Calculated properties

According to r2SCAN meta-GGA, the (N_Si + B_Si) complex in elemental silicon-I (charge -1, C3v symmetry, local vibrational mode: the highest of 2, 2-fold degenerate) has an isotope shift of the harmonic wavenumber (¹⁰B in place of ¹¹B at the defect's B) of 27.5 cm-1.
At the r2SCAN meta-GGA level, H_i in ordered Hf0.5Zr0.5O2 in Pc (polar orthorhombic phase, Hf and Zr in alternate (001) planes, charge +1, C1 symmetry, local vibrational mode: the 2nd highest of 3, a bend or wag of H across its bond to O) shows an isotope shift of the harmonic wavenumber (¹⁸O in place of ¹⁶O at an O 0.97 Å from the defect's H) of -2.5 cm-1.
At the r2SCAN meta-GGA level, N on O's site next to W on In's site in InGaZnO4 in P2/m (Ga and Zn ordered in rows, charge +2, Cs symmetry, local vibrational mode: the only one, mainly a stretch of W-N) (remark: its lab check passed, but had no case like this) shows an isotope shift of the harmonic wavenumber (¹⁵N in place of ¹⁴N at the defect's N) of -26.7 cm-1.
According to r2SCAN meta-GGA, interstitial H next to interstitial O in bixbyite In2O3 in Ia-3 (charge -1, C3 symmetry, local vibrational mode: the 5th highest of 5, in a phonon gap) (remark: its lab check passed, but had no case like this; may lie within the host's longitudinal optical band) has an isotope shift of the harmonic wavenumber (¹⁸O in place of ¹⁶O at the defect's O) of -2.0 cm-1.
At the r2SCAN meta-GGA level, the (N_O + Cl_O) complex in alpha-aluminum(III) oxide (charge 0, C1 symmetry, local vibrational mode: the only one) (remark: its lab check passed, but had no case like this) shows an isotope shift of the harmonic wavenumber (¹⁵N in place of ¹⁴N at the defect's N) of -21.9 cm-1.
At the r2SCAN meta-GGA level, C_i in β-trisilicon tetranitride in P63/m (charge +2, Cs symmetry, local vibrational mode: the 2nd highest of 2, in a phonon gap) (remark: its lab check passed, but had no case like this; the structure may be metastable in r2SCAN; may lie within the host's longitudinal optical band) shows an isotope shift of the harmonic wavenumber (¹³C in place of ¹²C at the defect's C) of -3.3 cm-1.
At the r2SCAN meta-GGA level, the (H_i + C_N) complex in h-boron nitride (at the measured lattice, charge 0, C3v symmetry, local vibrational mode: the only one, mainly a stretch of C-H) shows an isotope shift of the harmonic wavenumber (D in place of the defect's H) of -800.3 cm-1, a harmonic H/D wavenumber ratio (D in place of the defect's H) of 1.370 and an isotope shift of the harmonic wavenumber (¹³C in place of ¹²C at the defect's C) of -7.3 cm-1.
At the r2SCAN meta-GGA level, the (N_i + N_i) complex in 4H-carborundum in P63mc (4H polytype, charge 0, C1 symmetry, local vibrational mode: the highest of 5 found about its light atoms, shared by the defect's N and N) shows an isotope shift of the harmonic wavenumber (¹⁵N in place of ¹⁴N at both of the defect's N) of -34.7 cm-1 and an isotope shift of the harmonic wavenumber (¹³C in place of ¹²C at a C 1.43 Å from the defect's N) of -4.6 cm-1.